Simulation summary

r²SCAN+D3(BJ) run on Ti2N2O in P-3m1 finished: heat of formation = -2.0 eV atom⁻¹
PET-OMAD-S+D3(BJ) (machine-learned potential) run on Ti4IrRh3As4 in P-43m finished: heat of formation = -0.9 eV atom⁻¹
PET-OMAD-S (machine-learned potential) run on ordered BiSe0.2S0.8 in Immm finished: heat of formation = -0.2 eV atom⁻¹
DFT (r2SCAN) run on RuAu4Cu3 in Pmmm finished: heat of formation = 0.1 eV atom⁻¹
DFT (r2SCAN) run on In5AlP4Sb2 in Pm finished: heat of formation = -0.3 eV atom⁻¹
MACE-MPA-0 (machine-learned potential) run on InNi8CuSn2 in P3m1 finished: heat of formation = -0.1 eV atom⁻¹
hybrid DFT (HSE06) run on Au2In5 in C2/m finished: heat of formation = -0.1 eV atom⁻¹
DFT (LDA) run on CaTiF5 in C2/c (remark: doubtful: it includes the strain energy of another functional's geometry) finished: heat of formation = -3.8 eV atom⁻¹
PET-OMat-S (machine-learned potential) run on ordered Sn2.5Ge0.5N4 in R-3m finished: heat of formation = 0.2 eV atom⁻¹
rev-vdW-DF2 run on HfSnPtS6 in P-31m finished: heat of formation = -0.9 eV atom⁻¹
HSE06+D3(BJ) run on W3TaS6Te2 in Imm2 finished: heat of formation = -0.9 eV atom⁻¹
WC run on PbTi2SnO6 in Fm-3m (remark: doubtful: it includes the strain energy of another functional's geometry) finished: heat of formation = -2.3 eV atom⁻¹
r²SCAN-L run on Au2MnGeSe4 in I-42m (remark: doubtful: it includes the strain energy of another functional's geometry) finished: heat of formation = -0.2 eV atom⁻¹
DFT (r2SCAN) run on SrPt2PbGe in P4/nmm finished: heat of formation = -0.7 eV atom⁻¹
DFT (PBEsol) run on SrZn2Ga2 in P4/nmm finished: heat of formation = -0.4 eV atom⁻¹
DFT (PBEsol) run on NaCl-type PuAs finished: heat of formation = -1.1 eV atom⁻¹